DFT results

[HSE06] CsBiCuBr6 (P1): calculated minimum vertical gap between the valence and conduction bands = 1.74 eV, calculated E_g (with SOC) = 1.51 eV
[HSE06] V4O3F9 (P1): calculated minimum vertical gap between the valence and conduction bands = 3.07 eV
[HSE06] NiTiAsO6 (P-31c): calculated minimum vertical gap between the valence and conduction bands = 0.80 eV
[HSE06] Ag3P2O7 (Imma): calculated minimum vertical gap between the valence and conduction bands = 1.27 eV